Simulation summary

At the RPBE on rescaled r2SCAN geometries level, the point defect Cl(i) in HfC (hafnium carbide) (space group Fm-3m) (energetically most favorable site, gaseous Cl2 as the Cl reservoir) (remark: not checked against measurements) shows a solution energy E_sol excluding zero-point energy of 4.63 eV and a zero-point-corrected dissolution energy (zero-point term from r²SCAN) of 4.67 eV. At the r2SCAN level, an extra S atom in amorphous Ti35Al15N50 (mean over cells) (remark: not checked against measurements; the glass itself settled at a saddle, which makes this unsure; an unconverged hop may be higher; one hop may have a higher saddle; a learned potential made the glass) shows a zero-point correction to the activation energy of permeation (from triplet S2 gas) of 0.02 eV.